Formula & System & Theory & Remark & Mean phonon-defect scattering rate τ⁻¹ at 2 THz from the force-constant perturbation V$_{K}$ alone [ns⁻¹] & Mean phonon-defect scattering rate τ⁻¹ at 3 THz from the force-constant perturbation V$_{K}$ alone [ns⁻¹] & Mean phonon-defect scattering rate τ⁻¹ at 4 THz from the force-constant perturbation V$_{K}$ alone [ns⁻¹] & Mean phonon-defect scattering rate τ⁻¹ at 6 THz from the force-constant perturbation V$_{K}$ alone [ns⁻¹] & Mean phonon-defect scattering rate τ⁻¹ at 8 THz from the force-constant perturbation V$_{K}$ alone [ns⁻¹] & Mean phonon-defect scattering rate τ⁻¹ at 12 THz from the force-constant perturbation V$_{K}$ alone [ns⁻¹] \\
\hline
4H-SiC & magnesium atom occupying a carbon lattice site (Mg$_\text{C}$), 4H polytype, quasi-cubic (k) C site, charge +4, Mg relaxed off the site, like an interstitial beside a vacancy, no free-carrier scattering, 1e20 defects/cm³ & PBEsol (partly with r2SCAN force constants) + T-matrix and Boltzmann transport & the same calculation in r2SCAN missed its lab check on dopants that give free carriers; the defect's scattering is probably a little low; from a small supercell, whose images affect the defect strongly; rough, as an atom is too loosely held to be harmonic & 4.2 & 22 & 15 & 140 & 180 & 220 \\